Task: estimate the r2SCAN+rVV10 result for a shorted capacitor of polar (Pca21) Hf0.5Zr0.5O2 (111) between Rh(111) electrodes (6 cation planes thick, ordered alloy, fcc Rh strained to fit the film, abrupt single-domain model, polarization counted from cubic fluorite, with 1/2 H added for each outermost cation at its top interface, polarized toward the top interface, at the interface that the polarization points toward) (remark: not checked against measurements).
Answer: areal density of contacts from the film's H to the electrode's Rh 11.0 per nm², shortest length of contacts from the film's H to the electrode's Rh 1.69 Å, mean length of contacts from the film's H to the electrode's Rh 1.79 Å, areal density of contacts from the film's O to the electrode's Rh 6.6 per nm², shortest length of contacts from the film's O to the electrode's Rh 2.03 Å and mean length of contacts from the film's O to the electrode's Rh 2.09 Å